Computed values

## HgCd3SeSTe2 in P3m1, 1/1 SL
DFT-LDA results
remark: doubtful
C44: 12.11 GPa
Poisson's ratio (Voigt–Reuss–Hill average): 0.384
polycrystalline P-wave velocity: 3.276 km/s
polycrystalline transverse sound velocity: 1.422 km/s
Debye temperature (elastic): 154.3 K

## RuCoNi in P3m1
MACE-MPA-0 (machine-learned potential) results
C44: 113.4 GPa
maximum zone-centre vibrational frequency of the computational cell: 239.8 cm⁻¹

## GeSSe in P3m1
DFT-LDA results
C44: 14.70 GPa
maximum zone-centre vibrational frequency of the computational cell: 349.9 cm⁻¹
Poisson's ratio (Voigt–Reuss–Hill average): 0.295